| crystal | space group | functional | result |
|---|---|---|---|
| tetragonal Mn<sub>2</sub>Co<sub>2</sub>NiRhAl<sub>2</sub> | P-4m2, No. 115 | r²SCAN | closest Mn–Co contact distance 2.48 Å; closest Mn–Ni contact distance 2.48 Å; closest Co–Al contact distance 2.50 Å; closest Rh–Al contact distance 2.52 Å |
| monoclinic Hf<sub>2</sub>IrGe | P2<sub>1</sub>/m, No. 11 | r²SCAN | volume-normalised absorption cross-section of a small spherical particle in water over 400–700 nm 15 μm²/μm³; volume-normalised absorption cross-section of a small spherical particle in water over 700–1350 nm 5.6 μm²/μm³ |
| orthorhombic CaCu<sub>4</sub>Al | Cmmm, No. 65 | r²SCAN | ρ × λ (worst axis) 13.6 ×10⁻¹⁶ Ω m² |
| orthorhombic LaMg<sub>2</sub>MnN<sub>4</sub> | Pmn2<sub>1</sub>, No. 31 | HSE06 | calculated energy band gap 2.06 eV |
| monoclinic Co<sub>2</sub>P<sub>3</sub>O<sub>10</sub> | P2<sub>1</sub>/m, No. 11 | r2SCAN+U | total magnetic moment per atom 0.00 μ_B/atom |
| tetragonal V<sub>3</sub>PdPt<sub>12</sub> | P4/mmm, No. 123 | r²SCAN | ⟨q<sub>Bader</sub>⟩(V) 1.42 e; ⟨q<sub>Bader</sub>⟩(Pd) 0.12 e; ⟨q<sub>Bader</sub>⟩(Pt) -0.37 e |
| tetragonal Y<sub>5</sub>Cu<sub>4</sub>Zn | P4/mmm, No. 123 | r²SCAN | elastic stiffness C11 119 GPa; elastic stiffness C12 50.0 GPa; elastic stiffness C13 51.0 GPa; elastic stiffness C33 114 GPa; elastic stiffness C44 38.5 GPa; elastic stiffness C66 39.8 GPa |
| rhombohedral Tl<sub>4</sub>Y<sub>3</sub>PuSe<sub>8</sub> | R-3m, No. 166 | r2SCAN+rVV10 | bandgap calculated with spin–orbit coupling (SOC) 0.81 eV |